Simulation summary

With DFT-PBEsol, we obtain for the iron platinum boride FePtB (#46) a density of electronic states g(E) within roughly 0.2 eV on either side of the Fermi level of 0.737 states/eV per atom, a spin polarization near the Fermi level of -46.41 % and a largest local spin magnetic moment μ_spin of 2.227 Bohr magnetons.
Calculations on an isolated sheet of SnSSe with PBE+D3(BJ) yield a lowest ω_opt(Γ) (< 0 if imaginary) of 132.1 cm^-1.
With DFT-PBE, we obtain for antiferroelectric orthorhombic HfPbO3 (+1% uniaxial strain along [010], other dimensions held) (remark: doubtful) a harmonic mean of the directional hole effective masses of 0.718 m_0.
With DFT (r2SCAN), we obtain for Si2CGe (#156) a density of electronic states g(E) within roughly 0.2 eV on either side of the Fermi level of 0.163 states/eV per atom.
With DFT-PBE, we obtain for ordered CsGe0.5Sn0.5Cl3 (#123) a cell volume per atom of 33.6 Å³/atom.
Measurements on TiB2 (P6/mmm) find a formation enthalpy of -324.1 kJ/mol (hexagonal). Calculations on AlB2-type TiB2 with DFT-PBEsol yield an E_form of -1.12 eV atom⁻¹.
With r²SCAN+rVV10, we obtain for thiospinel Ti2CuS4 (remark: doubtful) a density of electronic states g(E) within roughly 0.4 eV on either side of the Fermi level of 0.457 states/eV per atom.
Calculations on the titanium tantalum niobium nitride TiTaNb5N7 (#107) (at 4 GPa) with PET-MAD-S 1.6 (machine-learned potential) yield a cell volume per atom of 10.4 Å³/atom.